Simulation summary

| Compound | Space group | Method | ΔE_mix vs. F-43m HgTe and F-43m MgTe [meV per atom] |
|---|---|---|---|
| HgMgTe2 | P-4m2 | r2SCAN+D4 | 13.83 |